Simulation summary

Task: estimate the rev-vdW-DF2 result for HCHO on Rh(111) with 1.3 hfac nm⁻² preadsorbed (1.57 nm² cell, hfac: hexafluoroacetylacetonate) (remark: this method missed its lab check on clean surfaces; the clean surface's cell may differ in width).
Answer: ΔE_ads relative to the clean surface (positive = weaker adsorption) -0.07 eV

Task: estimate the r2SCAN on r2SCAN+rVV10 geometries result for a surface O atom (bonded to H and 2 Al, and to W of the adsorbate; donating an H bond to O; 1.3 Å below the adsorbate-free surface's top heavy atom) beside intact adsorbed W(NtBu)2(NMe2)2 on a-Al2O3 with OH coverage of 7.2 nm⁻² (coverage 0.45 per nm²) (remark: one small patch, and a learned potential made the glass; the surface is metastable, as it has a lower form; at best metastable, as a reacted form is lower).
Answer: Bader charge on O in the ground state -1.50 e and QTAIM charge of O in the presence of the core hole, including the hole's charge -0.98 e

Task: estimate the r2SCAN with a full core hole result for an O atom (neighbours Ga at 1.87 Å (which has 4 O), Ga at 1.89 Å (4 O), In at 2.11 Å (5 O); 2.23 Å from the defect) at an O vacancy (charge 0; the missing O was bonded to 3 Ga; nearest metals Ga at 1.5 Å, Ga at 1.6 Å, Ga at 2.3 Å, In at 3.1 Å and Ga at 3.4 Å) in amorphous In-Ga-O with In:Ga = 1:5 (1 eV broadening, energy scale calibrated to ZnO's measured peak) (remark: such values missed their lab check; a learned potential made the glass).
Answer: photon energy of the 5th of 5 absorption maxima at the oxygen K edge 545.5 eV

Q: What does PBEsol on HSE06 geometries give for an oxygen monovacancy paired with aluminum substituting for lanthanum (V_{O}–Al_{La}) in hexagonal La2O3 (charge -1, spin 1/2, on the O site with 4 La at a mean 2.39 Å, about Cs symmetry, nucleus: La with 7 O at 2.33 to 2.73 Å, 3.85 Å from the atom with the most spin, mean of 2 alike)?
A: The local spin population from Voronoi analysis is 0.008 electrons.

Task: estimate the DFT (PBEsol) result for Zn+Ge co-substituted GaN in the zinc blende structure (cation site fractions: Zn 16.7%, Ge 16.7%) (stress-free, one quasi-random Ga32Zn8Ge8N48 cell) (remark: not checked against measurements).
Answer: unit-cell edge length a 4.501 Å

Task: estimate the DFT (r2SCAN) result for interstitial cadmium (Cd_{i}) diffusion in niobium silicide NbSi2 (space group P6_222) (remark: not checked against measurements).
Answer: Em along [001] 1.23 eV, migration barrier in all three dimensions 1.26 eV and transition-state solution energy of Cd, highest saddle, vs. elemental bulk Cd 6.52 eV

Task: estimate the rev-vdW-DF2 result for the sublimation Ag3(C5HF6N2)3(s) → Ag3(C5HF6N2)3(g) (C5HF6N2 has SMILES FC(F)(F)c1cc(C(F)(F)F)[n-]n1) (molecular crystal, space group P-1, 2 formula units per primitive cell, an ordered model of a disordered crystal) (remark: this method missed its lab check on differences between like compounds).
Answer: ZPE correction to the sublimation energy -3.2 kJ mol⁻¹

Q: What does DFT (r2SCAN) give for a Ga atom (bonded to 4 O; 3.64 Å from the defect) at interstitial H (charge +1; as a hydroxyl; nearest metals Ga at 2.3 Å, Zn at 2.4 Å, Ga at 2.5 Å, Ga at 2.5 Å and Zn at 2.6 Å) in amorphous Ga-Zn-O with Ga:Zn = 2:1 (remark: not checked against measurements; a learned potential made the glass; without the cell's charged background, about 0.2 eV higher per unit of positive charge; with the core hole its sign may differ)?
A: The initial-state Ga 1s core-level binding energy shift relative to the Ga average in the defect-free film is 0.16 eV and the initial-state ΔBE(Ga 1s) vs. the same atom without the defect is 0.03 eV.

Q: What does LAK on r2SCAN geometries give for an O atom (bonded to 4 Zn; 3.34 Å from the defect) at an O vacancy (charge +2; the missing O was bonded to 3 In and 1 Zn; nearest metals Zn at 2.1 Å, In at 2.4 Å, In at 2.5 Å, In at 3.0 Å and Zn at 3.7 Å) in amorphous In-Zn-O with In:Zn = 2:1 (remark: such values missed their lab check; a learned potential made the glass; includes a lasting rearrangement of the glass)?
A: The electric quadrupole coupling constant C_Q of the O-17 nucleus is 1.74 MHz.

Q: What does r2SCAN with half a core hole give for an O atom (neighbours In at 2.13 Å (which has 4 O), In at 2.21 Å (5 O), In at 2.38 Å (6 O), In at 2.40 Å (5 O); 2.5 Å from the defect) at an O vacancy (charge +2; the missing O was bonded to 4 In; nearest metals In at 2.3 Å, In at 2.5 Å, In at 2.5 Å, In at 3.1 Å and In at 3.6 Å) in amorphous In-Ga-Zn oxide (In:Ga:Zn = 10:1:1) (1 eV broadening, energy scale calibrated to ZnO's measured peak) (remark: not checked against measurements; a learned potential made the glass)?
A: The X-ray absorption cross-section σ at O K-edge peak 1 of 3 is 1.05 Mb, the O K-edge XANES peak height (absolute cross section, 2nd of 3 peaks) is 1.00 Mb and the O K-edge XANES peak cross-section (peak 3 of 3) is 0.93 Mb.

Q: What does binary-encounter-Bethe (BEB) theory on Hartree-Fock orbitals with an ωB97M-V threshold give for gaseous IrO2F (name: fluorodioxoiridium) (remark: not checked against measurements; its ionization threshold is unsure)?
A: The rate coefficient for ionization by electron impact (Maxwell–Boltzmann distribution, k_BT_e = 2 eV) is 5.1e-17 m³/s, the rate coefficient for ionization by electron impact (Maxwell–Boltzmann distribution, k_BT_e = 3 eV) is 5.7e-16 m³/s and the rate coefficient for ionization by electron impact (Maxwell–Boltzmann distribution, k_BT_e = 5 eV) is 5.1e-15 m³/s.

Task: estimate the r2SCAN+rVV10//rev-vdW-DF2 result for atomic nitrogen on Ir(111) at a preadsorbed hfac coverage of 1.9 nm⁻² (1.61 nm² cell, hfac: hexafluoroacetylacetonate) (remark: the same calculation in rev-vdW-DF2 missed its lab check on clean surfaces).
Answer: energy of formation from NH3(g) and H2(g) 0.61 eV